Computed values

TaBiSr2O6 (R-3, rhombohedral) was studied in vdW-DF-cx (remark: doubtful), where its electron effective mass equals 0.52 m_0.
alpha-CdSO4 (biaxially strained by +3% in the (100) plane, cell otherwise fixed) was studied in DFT-PBE, where its electron effective mass equals 0.44 m_0.
Within DFT-PBE, delafossite AlAuO2 (R-3m, rhombohedral) is found to have an electron effective mass of 0.52 m_0.
Within DFT-PBEsol, Al2YScO6 (P4/mmm, tetragonal) (P = 20 GPa) is found to have an electron effective mass of 0.59 m_0.
TiHfBiNaO6 (F-43m, cubic) was studied in DFT-PBEsol (remark: doubtful), where its electron effective mass equals 0.28 m_0.
ordered Zr0.5Ti0.5I4 (P2, monoclinic) was studied in DFT (LDA) (remark: doubtful), where its electron effective mass equals 2.18 m_0.
ordered In0.25Al0.75N (Pm, monoclinic) was studied in DFT-PBEsol, where its electron effective mass equals 0.24 m_0.
A sheet of SnSe (+1% biaxial strain in its plane) was studied in GLLB-SC (remark: doubtful), where its electron effective mass equals 0.14 m_0.
rutile GeO2 (uniaxial strain ∥ [001]: +2%) was studied in rSCAN, where its electron effective mass equals 0.24 m_0.
ordered MoS1.5Te0.5 (Imm2, orthorhombic) (P = 6 GPa) was studied in vdW-DF-cx (remark: doubtful: the gap is so narrow that the bands may be inverted), where its electron effective mass equals 0.55 m_0.
PbSi3C4 (P3m1, trigonal) was studied in PBEsol+SOC, where its electron effective mass equals 0.34 m_0.
SnCdGe2O7 (C2, monoclinic) (uniaxial strain ∥ [100]: -1%) was studied in LAK, where its electron effective mass equals 0.28 m_0.
Within DFT-PBEsol, an ultrathin sheet of ordered W0.25Mo0.75S2 (uniaxial strain εxx = +4.5%, x ∥ shortest lattice vector) is found to have an electron effective mass of 0.39 m_0.
Within DFT-PBE, Cs4BaBr6 (R-3c) (+1.2% uniaxial strain along [11-20]) is found to have an electron effective mass of 0.39 m_0.
Within WC, ordered Cs0.5Na0.5F (R-3m, rhombohedral) is found to have an electron effective mass of 0.42 m_0.
ordered MoSe1.5Te0.5 (P3m1, trigonal) (biaxial ε∥ = +1.5%, (0001) plane) was studied in PBE+D3(BJ) (remark: doubtful), where its electron effective mass equals 0.71 m_0.
zircon-type LuPO4 was studied in r2SCAN+rVV10, where its electron effective mass equals 0.47 m_0.
ordered Sn0.5Ge0.25Si0.25 (P-4m2, tetragonal) was studied in DFT-r2SCAN (remark: doubtful: the gap is so narrow that the bands may be inverted), where its electron effective mass equals 0.02 m_0.
ordered Ga0.25Al0.75N (P3m1, trigonal) (biaxial ε∥ = -1.5%, (0001) plane) was studied in DFT-PBEsol, where its electron effective mass equals 0.28 m_0.
A sheet of ScAlO3 was studied in PBEsol+SOC, where its electron effective mass equals 0.72 m_0.
Within DFT (LDA), GeHf3O8 (Immm, orthorhombic) is found to have an electron effective mass of 0.56 m_0.
Within PBE+D3(BJ), Zn3S2Se (P3m1, trigonal) (biaxial ε∥ = -1.2%, (11-20) plane) is found to have an electron effective mass of 0.15 m_0.
MgAg2C2O6 (R-3, rhombohedral) was studied in DFT-PBEsol, where its electron effective mass equals 0.59 m_0.
Within PBE+D3(BJ), BiSbTe3 (P21/m) (-1% biaxial strain in the (001) plane) (remark: doubtful: the gap is so narrow that the bands may be inverted) is found to have an electron effective mass of 0.09 m_0.